Within LAK on r2SCAN geometries, an O atom (bonded to 2 Ga and 1 Zn; 3.98 Å from the defect) at an O vacancy (charge 0; the missing O was bonded to 2 In and 1 Ga; nearest metals In at 1.5 Å, Ga at 1.7 Å, In at 2.5 Å, Zn at 3.2 Å and In at 3.5 Å) in low-density amorphous InGaZnO4 (5.53 g/cm³) (remark: such values missed their lab check; a learned potential made the glass) is found to have a quadrupole coupling C_Q of ¹⁷O of 4.47 MHz.